Relaxed structures from a DFT study of these cases:
- a (111) superlattice of rock-salt MgO and CaO; 3 and 1 cation planes in turn, stress-free
- rock-salt CaO; stress-free

They can include metastable forms, forms that only their symmetry keeps from distorting, and reference structures, such as a clean host or a free molecule. Many lattices were held, and may come from another functional. Learned potentials proposed many of the starting structures, and made any amorphous part.

A crystal, started in the rock salt structure (CaMg3O4), relaxed in PBEsol with the lattice free:
{"group": "R-3m", "cell": {"a": 3.077, "c": 30.252}, "sites": [["Ca", "3b", 0, 0, 0.5], ["Mg", "3a", 0, 0, 0], ["Mg", "6c", 0, 0, 0.2539], ["O", "6c", 0, 0, 0.1188], ["O", "6c", 0, 0, 0.373]]}

A crystal, started in the rock salt structure (CaMg3O4), relaxed in r2SCAN+rVV10 with the lattice free:
{"group": "R-3m", "cell": {"a": 3.065, "c": 30.194}, "sites": [["Ca", "3b", 0, 0, 0.5], ["Mg", "3a", 0, 0, 0], ["Mg", "6c", 0, 0, 0.2542], ["O", "6c", 0, 0, 0.1183], ["O", "6c", 0, 0, 0.3729]]}

A crystal, started in the rock salt structure (CaMg3O4), relaxed in LDA with the lattice free:
{"group": "R-3m", "cell": {"a": 3.041, "c": 29.911}, "sites": [["Ca", "3b", 0, 0, 0.5], ["Mg", "3a", 0, 0, 0], ["Mg", "6c", 0, 0, 0.254], ["O", "6c", 0, 0, 0.1186], ["O", "6c", 0, 0, 0.373]]}
